Simulation summary

* CuZn2GaTe4 in I-42m: the study of doping limits (r2SCAN+rVV10, against HSE06's band edges) n-type pinning energy below the CBM 0.907 eV, p-type pinning energy relative to the VBM 0.05 eV
* CdSc2Te4 in Fd-3m: the study of doping limits (r2SCAN+rVV10, against HSE06's band edges) n-type pinning energy below the CBM -0.643 eV, p-type pinning energy relative to the VBM -0.40 eV
* HgSSeZn in R3m: the study of doping limits (r2SCAN+rVV10, against HSE06's band edges) n-type pinning energy below the CBM -0.34 eV, p-type pinning energy relative to the VBM -0.18 eV, larger of the n-type and p-type doping limits -0.18 eV
* delafossite LuAgO2 in R-3m: the study of doping limits (r2SCAN, against HSE06's band edges) n-type pinning energy below the CBM 1.28 eV, p-type pinning energy relative to the VBM 0.02 eV
* BaC2N2O2 in R-3c: the study of doping limits (r2SCAN+rVV10, against HSE06's band edges) n-type pinning energy below the CBM 1.36 eV
* BaSrZnP2 in Cmc21: the study of doping limits (r2SCAN+rVV10, against HSE06's band edges) n-type pinning energy below the CBM -0.07 eV, p-type pinning energy relative to the VBM -0.29 eV, larger of the n-type and p-type doping limits -0.07 eV
* chalcopyrite AlCuS2: the study of doping limits (r2SCAN, against HSE06's band edges) n-type pinning energy below the CBM 1.47 eV, p-type pinning energy relative to the VBM -0.28 eV, lower of the n-type and p-type doping limits -0.28 eV
* antifluorite Be2C: the study of doping limits (r2SCAN+rVV10, against HSE06's band edges) n-type pinning energy below the CBM 0.35 eV, p-type pinning energy relative to the VBM -0.77 eV, larger of the n-type and p-type doping limits 0.35 eV
* Ba7O19W4 in C2/m: the study of doping limits (r2SCAN, against HSE06's band edges) n-type pinning energy below the CBM 0.01 eV, p-type pinning energy relative to the VBM 1.44 eV
* GeHgK2S4 in I-42m: the study of doping limits (r2SCAN+rVV10, against HSE06's band edges) n-type pinning energy below the CBM 1.27 eV
* defect chalcopyrite CdIn2Se4 in I-4: the study of doping limits (r2SCAN+rVV10, against HSE06's band edges) n-type pinning energy below the CBM -0.26 eV, p-type pinning energy relative to the VBM 0.81 eV
* Cs2Se3 in Cmc21: the study of doping limits (r2SCAN+rVV10, against HSE06's band edges) n-type pinning energy below the CBM -0.25 eV, p-type pinning energy relative to the VBM -0.55 eV
* Lu2O4Sr in Cmcm: the study of doping limits (r2SCAN, against HSE06's band edges) n-type pinning energy below the CBM -0.27 eV, p-type pinning energy relative to the VBM 0.84 eV
* beta-Er2O7Si2: the study of doping limits (r2SCAN, against HSE06's band edges) n-type pinning energy below the CBM 0.76 eV, p-type pinning energy relative to the VBM 1.34 eV
* BaEr2Te4 in Pnma: the study of doping limits (r2SCAN+rVV10, against HSE06's band edges) n-type pinning energy below the CBM -0.92 eV, p-type pinning energy relative to the VBM -0.63 eV
* Th2S3-type Ti2O3 in Pnma: the study of doping limits (r2SCAN, against HSE06's band edges) n-type pinning energy below the CBM -0.83 eV, p-type pinning energy relative to the VBM -1.24 eV
* KMgAs in P4/nmm: the study of doping limits (r2SCAN, against HSE06's band edges) n-type pinning energy below the CBM -0.422 eV, p-type pinning energy relative to the VBM -0.49 eV
* chalcopyrite MgSnAs2 in I-42d: the study of doping limits (r2SCAN, against HSE06's band edges) n-type pinning energy below the CBM -0.32 eV, p-type pinning energy relative to the VBM 0.36 eV, lower of the n-type and p-type doping limits -0.32 eV
* AgAlS2 in P3m1: the study of doping limits (r2SCAN, against HSE06's band edges) n-type pinning energy below the CBM 1.35 eV
* As4Ca3 in Fdd2: the study of doping limits (r2SCAN+rVV10, against HSE06's band edges) n-type pinning energy below the CBM -0.36 eV, p-type pinning energy relative to the VBM -0.33 eV
* chalcopyrite BeGeP2: the study of doping limits (r2SCAN, against HSE06's band edges) n-type pinning energy below the CBM -0.20 eV, p-type pinning energy relative to the VBM -0.16 eV, lower of the n-type and p-type doping limits -0.20 eV
* Al4GaSb5 in Imm2: the study of doping limits (r2SCAN, against HSE06's band edges) n-type pinning energy below the CBM 0.01 eV, p-type pinning energy relative to the VBM -0.56 eV
* Cu2GeS2Se in Cc: the study of doping limits (r2SCAN, against HSE06's band edges) n-type pinning energy below the CBM 0.18 eV, p-type pinning energy relative to the VBM -0.43 eV, lower of the n-type and p-type doping limits -0.43 eV
* Bi2GeTe4 in R-3m: the study of doping limits (r2SCAN+rVV10, against HSE06's band edges) n-type pinning energy below the CBM 0.59 eV, p-type pinning energy relative to the VBM 0.39 eV, larger of the n-type and p-type doping limits 0.59 eV
* N2O3Zr3 in Cmcm: the study of doping limits (r2SCAN, against HSE06's band edges) n-type pinning energy below the CBM 1.73 eV
* Cu2GeHgS2Se2 in C2: the study of doping limits (r2SCAN, against HSE06's band edges) n-type pinning energy below the CBM 0.12 eV, p-type pinning energy relative to the VBM 0.02 eV, lower of the n-type and p-type doping limits 0.02 eV
* β-ErLiO2: the study of doping limits (r2SCAN, against HSE06's band edges) n-type pinning energy below the CBM 0.57 eV, p-type pinning energy relative to the VBM 1.42 eV
* C2Mg in P4_2/mnm: the study of doping limits (r2SCAN, against HSE06's band edges) n-type pinning energy below the CBM -0.24 eV
* Cd2SbI in I-42d: the study of doping limits (r2SCAN+rVV10, against HSE06's band edges) n-type pinning energy below the CBM 0.14 eV, p-type pinning energy relative to the VBM 0.40 eV
* GeO8Sn3 in Immm: the study of doping limits (r2SCAN, against HSE06's band edges) n-type pinning energy below the CBM -2.13 eV, p-type pinning energy relative to the VBM 0.79 eV, lower of the n-type and p-type doping limits -2.13 eV
* Cu5GeO4 in P2_1/c: the study of doping limits (r2SCAN, against HSE06's band edges) n-type pinning energy below the CBM -0.07 eV, p-type pinning energy relative to the VBM 0.00 eV
* Pb3SnTe4 in P4/mmm: the study of doping limits (r2SCAN+rVV10, against HSE06's band edges) n-type pinning energy below the CBM 0.311 eV, p-type pinning energy relative to the VBM -0.56 eV